DFT (r2SCAN) run on AuNiSn (#189), (11-20) in-plane biaxial strain of +0.8% finished: volume per atom = 16.9 Å^3/atom
DFT (r2SCAN) run on RbAgC2 (#123) finished: formation energy from the elements = 0.26 eV/atom
DFT (r2SCAN) run on Ga5AlP2Sb4 (#5), (001) in-plane biaxial strain of -1.6% finished: a-axis length = 17.35 Å, b-axis length = 5.826 Å, c-axis lattice parameter = 5.986 Å, volumetric mass density = 5.076 g/cc, mean nearest-neighbor separation = 2.459 Å, distance from phosphorus to the closest atom in its first coordination shell = 2.377 Å
DFT (LDA) run on GaAl4PSb4 (#160) (remark: doubtful: it includes the strain energy of another functional's geometry) finished: formation energy from the elements = -0.19 eV/atom